Calculated properties

tetragonal Ca-La-Pd compound CaLa2Pd3 (space group #123) was studied in GGA-PBEsol, where its electronic DOS in a window of about ±0.4 eV centered on the Fermi energy equals 0.644 states/eV per atom.
Within DFT-LDA, Pb substituting for W in W2C (space group P-31m) (1 in 18) is found to have an electronic DOS in a window of about ±0.4 eV centered on the Fermi energy of 0.512 states/eV per atom.
monoclinic Se5TeY5 (space group #12) was studied in GGA-PBEsol, where its electronic DOS in a window of about ±0.4 eV centered on the Fermi energy equals 0.353 states/eV per atom, its shear modulus (VRH average) equals 37.07 GPa, its isotropic Young's modulus in the Voigt–Reuss–Hill (VRH) scheme equals 93.52 GPa, its ν_VRH equals 0.262, its isotropic aggregate VP equals 4.508 km/s and its polycrystalline shear wave velocity equals 2.562 km/s.
monoclinic Mg-Au compound Mg2Au9 (space group #12) was studied in MS1, where its electronic DOS in a window of about ±0.4 eV centered on the Fermi energy equals 0.259 states/eV per atom.
A neutral zirconium-on-gallium antisite defect in tetragonal Zr-Ir-Ga compound Zr4IrGa (space group #124) (periodic cell with 24 atoms) was studied in HSE, where its electronic DOS in a window of about ±0.4 eV centered on the Fermi energy equals 0.876 states/eV per atom.
A nickel-on-silicon substitution (site 3 of 3) in tetragonal lanthanum rhodium platinum silicide (La2RhPt3Si4) (space group #115) (dopant: Ni, 25%) was studied in optB88-vdW (remark: doubtful: the average over energy may be far from the value at the Fermi level itself, and can even change the other way), where its electronic DOS in a window of about ±0.4 eV centered on the Fermi energy equals 0.579 states/eV per atom.
A neutral nitrogen interstitial in rhombohedral titanium tantalum niobium carbide (TiTa2Nb3C3) (space group #146) (periodic cell with 36 atoms) was studied in HISS, where its electronic DOS in a window of about ±0.4 eV centered on the Fermi energy equals 0.269 states/eV per atom.
Within optPBE-vdW, Sc4As3Te (space group P63/mmc) is found to have an electronic DOS in a window of about ±0.4 eV centered on the Fermi energy of 0.336 states/eV per atom.
A neutral cobalt vacancy in tetragonal Fe-Rh-Co compound FeRh2Co (space group #119) (periodic cell with 32 atoms) was studied in HSE12s, where its electronic DOS in a window of about ±0.4 eV centered on the Fermi energy equals 0.448 states/eV per atom, its spin polarization around the Fermi energy equals -44.22 % and its largest local magnetic moment (spin contribution) equals 3.700 Bohr magnetons.
Within r²SCAN, a molybdenum-on-germanium substitution in L12 GeNi3 (dopant: Mo, 11.1%) is found to have an electronic DOS in a window of about ±0.4 eV centered on the Fermi energy of 0.613 states/eV per atom.
Within r²SCAN, a neutral carbon-on-gallium antisite defect in hexagonal titanium gallium carbide (Ti6Ga2C) (space group #189) (periodic cell with 27 atoms) is found to have an electronic DOS in a window of about ±0.4 eV centered on the Fermi energy of 0.804 states/eV per atom.
Within r²SCAN, triclinic Ag-Pd-Al compound Ag2Pd4Al (space group #1) is found to have an electronic DOS in a window of about ±0.4 eV centered on the Fermi energy of 0.397 states/eV per atom and an excess enthalpy over a mechanical mixture of R-3 Ag6Al and R-3 Pd6Al of -52.73 meV per atom.
tetragonal La-Au-Cu compound La2AuCu2 (space group #127) was studied in TM, where its electronic DOS in a window of about ±0.4 eV centered on the Fermi energy equals 0.786 states/eV per atom.
A hafnium-on-titanium substitution in orthorhombic zirconium titanium tantalum nitride (ZrTiTa2N4) (space group #25) (sublattice concentration 1/4) was studied in GGA-PBEsol, where its electronic DOS in a window of about ±0.4 eV centered on the Fermi energy equals 0.353 states/eV per atom.
A niobium-on-rhodium substitution in rhombohedral palladium rhodium selenide (PdRhSe3) (space group #148) (sublattice concentration 1/6) was studied in r2SCAN+SOC, where its electronic DOS in a window of about ±0.4 eV centered on the Fermi energy equals 0.539 states/eV per atom.
Within HSE, a nickel-on-copper substitution in tetragonal CuO2Sr (sublattice concentration 1/8) is found to have an electronic DOS in a window of about ±0.4 eV centered on the Fermi energy of 0.000 states/eV per atom and a largest local magnetic moment (spin contribution) of 0.669 Bohr magnetons.